First-principles data

Task: estimate the DFT-HSE06 result for V_N near the Si₃N₄/Al₀.₂₅Ga₀.₇₅N interface on the polar faces of Al₀.₂₅Ga₀.₇₅N (depth 1.8 Å in a-Si₃N₄ from interface 2 with the N face (0001̄) of Al₀.₂₅Ga₀.₇₅N, site with 3 Si neighbours) (remark: one site in one model; a metastable level; the carrier is trapped on other atoms nearby; this method missed its lab check).
Answer: vertical transition level relative to the valence band maximum of Al₀.₂₅Ga₀.₇₅N, q = 0 → -1 2.79 eV, relaxation energy after the vertical transition from charge 0 to -1 0.99 eV, vertical transition level relative to the valence band maximum of Al₀.₂₅Ga₀.₇₅N, q = -1 → 0 1.07 eV, relaxation energy after the vertical transition from charge -1 to 0 0.72 eV and mass-weighted displacement ΔQ between charge states 0 and -1 1.7 amu^½ Å

Task: estimate the DFT-HSE06 result for a gallium dangling bond back-bonded to three nitrogen atoms near the interface of SiO₂ on polar Al₀.₂₅Ga₀.₇₅N faces (site in Al₀.₂₅Ga₀.₇₅N, distance to interface 1 = 0.6 Å, Al₀.₂₅Ga₀.₇₅N(0001) metal face next to SiO₂) (remark: one site in one model; one charge is only metastable; this method failed its lab check on Si and SiC; includes rebonding).
Answer: vertical transition level relative to the valence band maximum of Al₀.₂₅Ga₀.₇₅N, q = -1 → 0 2.52 eV, relaxation energy after the vertical transition from charge -1 to 0 1.22 eV and mass-weighted displacement ΔQ between charge states 0 and -1 7.8 amu^½ Å

Task: estimate the DFT-HSE06 result for a near-interface H_i at the Al₀.₂₅Ga₀.₇₅N(0001)/Al₂O₃ interface (2.4 Å from interface 1 into the amorphous Al₂O₃ layer, Ga-polar Al₀.₂₅Ga₀.₇₅N(0001) in contact with a-Al₂O₃, +1 charge state bonded to 1 O, -1 charge state bonded to 3 Al) (remark: one site in one model; a metastable level; this method missed its lab check; includes rebonding).
Answer: vertical transition level relative to the valence band maximum of Al₀.₂₅Ga₀.₇₅N, q = 0 → -1 4.23 eV, relaxation energy after the vertical transition from charge 0 to -1 2.87 eV and mass-weighted displacement ΔQ between charge states 0 and -1 9.2 amu^½ Å